DFT results

r2SCAN + one-dimensional multiphonon theory with HSE06 coupling predicts that carbon on the oxygen site in HfO2 (Pca21) (on the O site with 4 Hf neighbours at a mean 2.18 Å, net spin 0 μB at charge +6 and 1 μB at charge +5, in a metastable form at charge +5) (remark: it has rearranged away from the named sites; one charge is never the lowest (negative U); an unsure charge correction; a lower structure may be missing; from an extrapolated curve; other routes probably dominate; such values missed their lab check badly, and real capture can be far faster) has a σ_n (direct multiphonon, 300 K, q = +6) of 1.9e-14 cm².
HISS + one-dimensional multiphonon theory with HSE06 coupling predicts that F on O's site next to interstitial H in HfZrO4 (Pc) (on the O site with 1 Hf + 2 Zr neighbours at a mean 2.11 Å, net spin 1 μB at charge +1 and 0 μB at charge 0, in a metastable form at charge +1) (remark: one charge is never the lowest (negative U); the host also self-traps holes; depends on where the coupling is taken; such values missed their lab check badly, and real capture can be far faster) has a direct nonradiative multiphonon hole capture cross section at room temperature, initial charge state 0 of 6.3e-16 cm².
r2SCAN + one-dimensional multiphonon theory with HSE06 coupling gives the silicon-hydrogen pair (Si_Al–H_i) in alpha-Al2O3 (net spin 1 μB at charge -1 and 0 μB at charge -2, in a metastable form at charge -1) (remark: it has rearranged away from the named sites; such values missed their lab check badly, and real capture can be far faster) a σ_n (direct multiphonon, 300 K, q = -1) of 1.8e-16 cm².
HSE06 + one-dimensional multiphonon theory predicts that the aluminum-hydrogen pair (Al_Si–H_i) in alpha-quartz O2Si (P3221) (net spin 1 μB at charge +1 and 0 μB at charge 0) (remark: from an extrapolated curve; such values missed their lab check badly, and real capture can be far faster) has a direct nonradiative multiphonon hole capture cross section at room temperature, initial charge state 0 of 1.3e-16 cm², a direct nonradiative multiphonon hole capture cross section at T = 150 K, initial charge state 0 of 3.7e-17 cm², a direct nonradiative multiphonon hole capture cross section at T = 450 K, initial charge state 0 of 2.8e-16 cm², a C_p (300 K, direct multiphonon capture, defect charge q = 0 before capture) of 7.6e-10 cm³/s and a thermal activation energy of σ_p near 300 K, hole capture by the defect in charge state 0 of 0.05 eV.